Computed values

ZrNF (space group P21/c), (001)-oriented surface, 7.9 Å film
functional: HSE06@PBE
calculated VBM–CBM gap: 2.4 eV

In2CS (space group R3m)
functional: PBEsol
cell parameter a: 3.795 Å
c: 19.82 Å

InGa2Al2Sb5 (space group Cm)
functional: PET-OMat-S (machine-learned potential)
volume: 31 A^3/atom

GaAlO3 (space group R3), Zn substituting for Al (site 2 of 2), 1 in 8
functional: LDA
remark: doubtful: it includes the strain energy of another functional's geometry
substitution energy: 6.0 eV

SiGe (space group R-3m), Sb_Ge center, 1 in 14
functional: revPBE
calculated largest eigenvalue gap in the neighborhood of the Fermi level: 0.598 eV
calculated energy gap between occupied and unoccupied states: 0.000 eV
expt.: Si0.5Ge0.5 (alloy, amorphous): optical gap = 1.43 eV (film, hydrogenated a-Si,Ge:H, about 50 at.% Ge, magnetron sputtered, Tauc plot)

Ni2Al5 (space group C2/m), V_Al⁰ center (next to 10 Al and 2 Ni), 28-atom cell
functional: PBEsol
average outward relaxation of the first-neighbor shell around the defect: -0.079 Å
maximum host-atom displacement Δr_max: 0.231 Å

In2TeSe (space group R3m)
functional: MACE-MPA-0+D3(BJ) (machine-learned potential)
bulk modulus B: 22 GPa

Mg2SSe (space group P3m1), (11-20)-oriented surface, 6.2 Å film
functional: PBE+D3(BJ)
remark: doubtful: it includes the strain energy of another functional's geometry
surface formation energy: 0.7 J m⁻²

Ga3AlAs4 (space group Amm2), Be_Al center, 1 in 4
functional: PBE
remark: doubtful
substitution energy: 1.0 eV

InLiO (space group P4/mmm), F_O center, 1 in 8
functional: vdW-DF-cx
density of states within about 0.4 eV of the Fermi energy: 0.147 states/eV per atom

InTe (space group R3m), As_Te center (site 2 of 2), 1 in 14
functional: PBE+D3
calculated energy gap between occupied and unoccupied states: 0.000 eV

BeGeAs2 (space group R3m), Si_Ge center, 1 in 7
functional: r2SCAN+D3(BJ)
remark: doubtful: it includes the strain energy of another functional's geometry
substitution energy: -0.2 eV

ZnCd3Te2Se2 (space group Fmm2)
functional: PBE
volume: 31 A^3/atom

RuNiAl2 (space group P4/mmm)
functional: PBEsol
density of states within about 0.2 eV of the Fermi energy: 0.350 states/eV per atom
mean Fermi velocity ⟨v_F⟩: 5.341 10⁵ m/s
Hill-averaged shear modulus G_H: 108.7 GPa
VRH Young's modulus: 274.4 GPa
second-order elastic constant C11: 303.5 GPa
second-order elastic constant C12: 140.5 GPa

InScZnO4 (space group R3m), (11-20)-oriented surface, 6.8 Å film
functional: PBEsol
average nearest-neighbor distance: 1.976 Å
slab thickness d between the centres of the outermost atoms: 5.276 Å
shortest interatomic contact: 1.886 Å

2H-SiC (space group P63mc), (10-10) surface, 10.7 Å film, hydrogen-capped
functional: HSE06@PBE
calculated VBM–CBM gap: 3.7 eV
expt.: bulk SiC (2H, P63mc): band gap = 3.2 eV

rutile CrO2 (space group P42/mnm), neutral O interstitial, 24-atom cell
functional: AM05
density of states within about 0.4 eV of the Fermi energy: 0.356 states/eV per atom
spin polarization P close to the Fermi level: 91.62 %
net magnetic moment of the simulation cell (spin only): 16 μB
largest local spin magnetic moment μ_spin: 2.213 μB

matlockite-type BaFCl (space group P4/nmm), O_F center, 12.5% O
functional: PBEsol+D3(BJ)
net magnetic moment of the simulation cell (spin only): 1 μB
largest local spin magnetic moment μ_spin: 0.774 μB

Bi3SbSe2Te4 (space group Cm)
functional: GLLB-SC
orientationally averaged effective hole mass (harmonic average): 0.101 m₀

GaAlNAs (space group Pm)
functional: PBEsol
cell parameter a: 5.796 Å
lattice parameter b: 3.556 Å
c: 6.192 Å
β (conventional cell): 90.65 degrees

cotunnite-type CaH2 (space group Pnma), (010) surface, 7.1 Å film
functional: PBE
electron affinity (EA): 1.3 eV

Ge4H, sheet, with Br for the outermost H
functional: SCAN
VBM depth below vacuum: 5.6 eV

WMo, (010) film, about 9 Å thick ({110} on the underlying cubic axes), with Ta for the outermost Mo
functional: PBEsol
density of states within about 0.2 eV of the Fermi energy: 0.701 states/eV per atom

TiCrSb2 (space group P-3m1), (11-20)-oriented surface, 4.0 Å film
functional: PBEsol
density of states within about 0.2 eV of the Fermi energy: 1.158 states/eV per atom
spin polarization P close to the Fermi level: 46.32 %
largest local spin magnetic moment μ_spin: 2.812 μB

tetragonal NiCr2O4, Sb_Ni center, 1 in 4
functional: LDA
remark: doubtful: it includes the strain energy of another functional's geometry
substitution energy: 1.7 eV

CuAl3 (space group C2/m)
functional: PBE
density of states within about 0.2 eV of the Fermi energy: 0.345 states/eV per atom
mean Fermi velocity ⟨v_F⟩: 11.14 10⁵ m/s

HfNbC2 (space group P-6m2), (11-20)-oriented surface, 9.6 Å film
functional: PBE
electron work function: 3.7 eV

zinc-blende GaP (space group F-43m), (110) surface, 9.6 Å film
functional: CHGNet 0.3.0+D3(BJ) (machine-learned potential)
surface formation energy: 0.7 J m⁻²
expt.: surface energy = 1.9 J/m² (zinc-blende, (110) face)

CaSrF4 (space group R-3m)
functional: PET-OMAD-S (machine-learned potential)
volume: 15 A^3/atom

Hf2ZrS4Te2, Te_Hf⁰ center in a sheet, 36-atom cell
functional: r²SCAN
calculated largest eigenvalue gap in the neighborhood of the Fermi level: 1.030 eV
calculated energy gap between occupied and unoccupied states: 1.030 eV

CsLiSO4 (space group P63), Ba_Cs center, 1 in 4
functional: PBE+D3
net magnetic moment of the simulation cell (spin only): 1 μB
largest local spin magnetic moment μ_spin: 0.071 μB

PtNiSi2 (space group Pmn21)
functional: LDA
cell parameter a: 3.474 Å
lattice parameter b: 5.322 Å
c: 5.741 Å
theoretical density: 9.698 g/cm³
average nearest-neighbor distance: 2.332 Å
shortest interatomic contact: 2.330 Å